Calculated properties

Calculations on the reaction Rh(CH2CHCHCH2)(Cp)* → Rh(CH2CHCCH2)(Cp)* + H* on Rh(111) precovered with 5.7 NH per nm² (1.57 nm² cell) with rev-vdW-DF2 (remark: this method missed its lab check on clean surfaces' barriers; an adsorbate's ring lies on the surface, and has nearly left its metal; an adsorbed state may be short-lived) yield an activation barrier relative to the adsorbed reactant of 1.24 eV.

Calculations on the reaction Cu(Me-amd)* → Cu* + Me-amd* on Al-terminated θ-CuAl2(001) precovered with 6.2 C2H5 per nm² (1.46 nm² cell, Me-amd: N,N'-dimethylacetamidinate) with RPBE//rev-vdW-DF2 (remark: the surface itself rearranges; the layer rearranges into a higher form than its reference, and a lower one may exist; the layer has a lower arrangement that the search missed; the barrier may be far too high, as the path may not begin at the reactant's lowest pose; the saddle has no imaginary mode on a rigid slab; the reactant is unbound in this method, so this means little) yield an activation barrier relative to the adsorbed reactant of 0.49 eV.

Calculations on HCOOH* dissociation into HCO* and OH* on Ru(0001) with 5.9 preadsorbed CH3 per nm² (1.02 nm² cell) with RPBE//rev-vdW-DF2 yield an activation barrier relative to the adsorbed reactant of 0.59 eV and a transition-state destabilization relative to the clean surface, both energies referenced to the gas (positive = less stable) of 0.24 eV.

Calculations on the reaction MoH2Cp2* → MoH2(Cp)* + (Cp)* on Si-terminated tetragonal MoSi2(112) precovered with 19.4 Mo per nm² (1.65 nm² cell) with r2SCAN+rVV10//rev-vdW-DF2 (remark: the same calculation in rev-vdW-DF2 missed its lab check on clean surfaces' barriers; an adsorbate's ring lies on the surface, and has nearly left its metal; an adsorbed state may be short-lived; the surface itself rearranges; DFT didn't follow the whole path) yield an activation barrier relative to the adsorbed reactant of 0.55 eV.